When quadruple perovskite SmCu₃Mn₄O₁₂ is calculated with DFT (r2SCAN), the Curie temperature excluding 4f moments is 300 K, the MFA critical temperature neglecting the 4f magnetic moments is 341 K, the Weiss constant θ without 4f-electron moments is 341 K, the magnon band width is 88 meV, the spin-wave stiffness constant D is 335 meV Å² and the exchange stiffness constant is 7.0 pJ/m. When quadruple perovskite PrCu₃Mn₄O₁₂ [#204] is calculated with DFT (r2SCAN), the Curie temperature excluding 4f moments is 299 K, the MFA critical temperature neglecting the 4f magnetic moments is 340 K, the Weiss constant θ without 4f-electron moments is 340 K, the magnon band width is 87 meV, the spin-wave stiffness constant D is 333 meV Å² and the exchange stiffness constant is 6.8 pJ/m.